First-principles data

We ran rev-vdW-DF2 on the TS for inward diffusion of N at Al-terminated RuAl(100) (the most weakly bound atom of an adsorbed layer of 5.6 N atoms/nm² (4 per cell), with the others left on the surface, between its most stable site up to 2.15 Å deep and that 2.15 to 4.3 Å deep) and found that its lower frequency of the two N modes orthogonal to the reaction coordinate in a rigid host is 593 1/cm and its higher of the two N vibrational frequencies perpendicular to the path (host atoms fixed) is 720 1/cm. We ran rev-vdW-DF2 on the transition state for N penetration into the Mo(111) surface (the most weakly bound atom of an adsorbed layer of 9.7 N atoms/nm² (5 per cell), with the others left on the surface, between its most stable site up to 2.15 Å deep and that 2.15 to 4.3 Å deep) (remark: the layer reconstructs the surface, and other reconstructions may be lower; a whole plane shifted sideways, so it may depend on the slab's size; the saddle leads to a state with another adatom moved) and found that its lower frequency of the two N modes orthogonal to the reaction coordinate in a rigid host is 550 1/cm and its higher of the two N vibrational frequencies perpendicular to the path (host atoms fixed) is 641 1/cm. When the transition state for diffusion of N into the Mo/Si-terminated tetragonal MoSi2(110) surface (the most weakly bound atom of an adsorbed layer of 5.6 N atoms/nm² (3 per cell), with the others left on the surface, between its most stable site on the surface and that up to 2.15 Å deep) is calculated with rev-vdW-DF2 (remark: the saddle leads to a state with another adatom moved), the lower frequency of the two N modes orthogonal to the reaction coordinate in a rigid host is 285 1/cm and the higher of the two N vibrational frequencies perpendicular to the path (host atoms fixed) is 904 1/cm. When N adsorbed on Co/Si-terminated CoSi(100) (the most weakly bound atom of an adsorbed layer of 5.1 N atoms/nm² (4 per cell), with the others left on the surface, most stable site) is calculated with rev-vdW-DF2 (remark: metastable, as a structure with two adatoms bonded lies lower), the lowest of three vibrational eigenfrequencies with only the N atom free to move is 284 1/cm, the ν_mid(N) (middle of 3 modes, fixed host) is 468 1/cm and the N vib. freq. (fixed host, max. of 3 modes) is 684 1/cm. When subsurface interstitial N under the Si/Ti-terminated Ti5Si3(0001) surface (the most weakly bound atom of an adsorbed layer of 4.2 N atoms/nm² (2 per cell), with the others left on the surface, most stable site 2.15 to 4.3 Å deep) is calculated with rev-vdW-DF2, the lowest of three vibrational eigenfrequencies with only the N atom free to move is 467 1/cm, the ν_mid(N) (middle of 3 modes, fixed host) is 481 1/cm and the N vib. freq. (fixed host, max. of 3 modes) is 486 1/cm.